We ran r2SCAN+rVV10 on a neutral S monovacancy in LaGeS3 in P21/c, monoclinic and found that its net magnetic moment of the vacancy supercell relative to the pristine supercell is 0.00 μ_B.